Calculated properties

At the RPBE//rev-vdW-DF2 level, the reaction Al(hfac)(CH3)* → Al(CH3)* + hfac* on Ru(0001) (hfac: hexafluoroacetylacetonate) shows an activation energy from the adsorbed reactant of 1.20 eV.
At the rev-vdW-DF2 level, the reaction Rh(acac)3* → Rh(CH3C(O)CHC(CH2)O)(acac)2* + H* on Rh(111) precovered with 5.1 O per nm² (1.57 nm² cell, acac: acetylacetonate) (remark: this method missed its lab check on clean surfaces' barriers) shows an activation energy from the adsorbed reactant of 0.37 eV and a TS energy shift, covered minus clean surface, gas-referenced of 0.81 eV.
At the optB88-vdW//rev-vdW-DF2 level, the reaction Mo((CH3)3CN)2* → Mo(CH3C(CH2)(CH3)N)((CH3)3CN)* + H* on Si-terminated tetragonal MoSi2(112) (remark: the same calculation in rev-vdW-DF2 missed its lab check) shows an activation energy from the adsorbed reactant of 1.87 eV.
According to RPBE//rev-vdW-DF2, breakdown of CH<sub>2</sub>CN already adsorbed on Al/Co-terminated CoAl(110) into CH<sub>2</sub>* and CN* has an activation energy from the adsorbed reactant of 1.05 eV.
At the RPBE//rev-vdW-DF2 level, the dissociation of an adsorbed C6 chain into CCCC* and C2* on the Mo(321) surface (chain-C6: a chain of bare carbon atoms) (remark: further bonds break past the saddle) shows an activation energy from the adsorbed reactant of 0.49 eV.
According to RPBE//rev-vdW-DF2, scission of surface-bound Si(CH<sub>3</sub>)<sub>2</sub>(CHCH<sub>2</sub>) into surface-bound Si(CH<sub>3</sub>)(CHCH<sub>2</sub>) and CH<sub>3</sub> on Cu(111) has an activation energy from the adsorbed reactant of 1.53 eV.
At the optB88-vdW//rev-vdW-DF2 level, COH* → CO* + H* on the Sc/Si-terminated ScSi(010) surface (lattice constants c < a < b) (remark: the same calculation in rev-vdW-DF2 missed its lab check; the program warned about an electronic state) shows an activation energy from the adsorbed reactant of 0.58 eV.
According to RPBE//rev-vdW-DF2, the reaction Ir(EtCp)* → Ir(cyclo[C(CHCH3)CHCHCHCH])* + H* on Ir(211) has an activation energy from the adsorbed reactant of 0.63 eV.
According to rev-vdW-DF2, the reaction C2H2* → 2 CH* on Ni/Si-terminated NiSi(010) (axes b < a < c) (remark: this method missed its lab check; the barrier may be too low, as DFT didn't follow the whole path) has an activation energy from the adsorbed reactant of 1.13 eV and an E<sub>TS</sub> relative to the gas-phase reactant of -1.63 eV.
At the r2SCAN+rVV10//rev-vdW-DF2 level, the reaction Si2* → 2 Si* on Ru/Si-terminated CsCl-type RuSi(110) (remark: the same calculation in rev-vdW-DF2 missed its lab check) shows an activation energy from the adsorbed reactant of 0.97 eV.
According to optB88-vdW//rev-vdW-DF2, the reaction CH<sub>3</sub>CH(CH<sub>3</sub>)OH(a) → CH<sub>3</sub>CH(CH<sub>3</sub>)O(a) + H(a) on Al-terminated γ-TiAl(110) (remark: the same calculation in rev-vdW-DF2 missed its lab check) has an activation energy from the adsorbed reactant of 0.38 eV and an E<sub>TS</sub> relative to the gas-phase reactant of -0.53 eV.
At the optB88-vdW//rev-vdW-DF2 level, the reaction C2H2* → 2 CH* on Si-terminated C49-TiSi2(021) (axes a < c < b) (remark: the same calculation in rev-vdW-DF2 missed its lab check) shows an activation energy from the adsorbed reactant of 0.75 eV and an E<sub>TS</sub> relative to the gas-phase reactant of -1.59 eV.